Calculated properties

CCSD(T) embedded in MP2 and periodic PBE-D3 run on N2 adsorbed at the Na site of LiF(001) under +2% strain finished: binding energy (BE) = 0.102 eV
Our DFT code (r²SCAN, Freysoldt) run on threefold-coordinated F in 3 nm HfO2 on 1.45 nm SiO2 with a −0.14 V dipole finished: binding energy (BE) = 0.000 eV, log10 of the threshold voltage shift in mV = -0.473, log₁₀[Jg/(A/cm²)] = -4.13, log10 of the burst (telegraph) noise in µV = 2.27
VASP (PBE-D3) run on N2 on Cd in MgO(001) at −1% strain finished: binding energy (BE) = 0.0627 eV
CCSD(T) embedded in MP2 and periodic PBE-D3 run on H2O/LiCl(001) (ε = −1%) finished: binding energy (BE) = 0.475 eV
VASP (PBE-D3) run on C2H4 on Ca in MgO(001) at +1% strain finished: binding energy (BE) = 0.292 eV
PySCF (PBE0-D3 in an embedded cluster) run on N2/NaF(001) (ε = −1%) finished: binding energy (BE) = 0.0763 eV